First-principles data

SnNb12Ge3 (R-3c, No. 167) / r2SCAN meta-GGA / E_f -0.3 eV/atom